Compound, System, Theory, Remark, Result
an O vacancy in amorphous In-Zn oxide (In:Zn = 2:1), mean over sites, HISS, "a learned potential made the glass; leaves out levels buried in the valence band, so may be too shallow; some of its traps are shallow in r2SCAN, and may ionise in a larger cell", "ε_def − E_CBM (occupied Kohn-Sham level), q = 0 -1.24 eV"
O vacancy in amorphous In–Ga–Zn–O with a cation ratio In:Ga:Zn of 2:1:1, mean over 4 sites with 1 In + 2 Ga around the O site, HSE06, "a learned potential made the glass; probably too shallow; leaves out levels buried in the valence band; some of its traps are shallow in r2SCAN, and may ionise in a larger cell", "ε_def − E_CBM (occupied Kohn-Sham level), q = 0 -1.47 eV"
an O vacancy holding one H in amorphous In-Zn oxide (In:Zn = 1:3), mean over sites, HSE06, "a learned potential made the glass; not checked against measurements; leaves out levels buried in the valence band, so may be too shallow; some of its traps are shallow in r2SCAN, and may ionise in a larger cell", "ε_def − E_CBM (occupied Kohn-Sham level), q = -1 -0.56 eV"
V_O–H complex with a single H in a-InGaZnO4 (quenched at 3 K/ps), mean over sites, HSE06, "a learned potential made the glass; not checked against measurements; leaves out levels buried in the valence band, so may be too shallow; some of its traps are shallow in r2SCAN, and may ionise in a larger cell", "ε_def − E_CBM (occupied Kohn-Sham level), q = -1 -1.04 eV"
"V_O defect in amorphous In-Zn oxide, In/Zn = 5/1", mean over sites, HSE06, "a learned potential made the glass; probably too shallow; leaves out levels buried in the valence band, so may be too shallow; some of its traps are shallow in r2SCAN, and may ionise in a larger cell", "ε_def − E_CBM (occupied Kohn-Sham level), q = 0 -0.69 eV"
H_i in a-In-Ga-Zn-O (In:Ga:Zn = 1:2:1), mean over sites, r²SCAN, "a learned potential made the glass; not checked against measurements; leaves out levels buried in the valence band, so may be too shallow; some of its traps are shallow in r2SCAN, and may ionise in a larger cell", "filled Kohn-Sham defect level relative to the conduction band minimum (charge -1, as a hydroxyl beside two trapped electrons) -0.53 eV"
H interstitial in an amorphous In-Ga mixed oxide (In:Ga = 3:1 by moles of metal), mean over sites, HISS, "a learned potential made the glass; not checked against measurements; leaves out levels buried in the valence band, so may be too shallow; some of its traps are shallow in r2SCAN, and may ionise in a larger cell", "filled Kohn-Sham defect level relative to the conduction band minimum (charge -1, as a hydroxyl beside two trapped electrons) -1.14 eV"
"V_O defect in amorphous Ga-Zn oxide, Ga/Zn = 1/2", mean over sites, HSE06, "a learned potential made the glass; probably too shallow; leaves out levels buried in the valence band, so may be too shallow", "ε_def − E_CBM (occupied Kohn-Sham level), q = 0 -1.85 eV"